{"formula": "tetragonal GeYZn₂", "sg": "P4/mmm", "xc": "PET-OMAD-S (machine-learned potential)", "lowest optical phonon at the zone centre (negative if imaginary) [cm⁻¹]": 63.74}